Calculated properties

With ωB97M-V/SMD//B3LYP-D4, we obtain for the first intermediate in the aqueous oxidation of the Si-Sb bond of SiH2(OH)-SbH2 (a cluster model of antimony-doped silicon) by H2O2 with NH3 (3 further explicit waters, etchant at 1 mol/L, its parts already together, multistep oxidation; at this point: adduct) a Si–Sb(leaving group) Wiberg bond index of 0.66, a q_IAO(central Si) of 1.07 e and a charge of the departing Sb atom in the intrinsic atomic orbital basis of -0.19 e.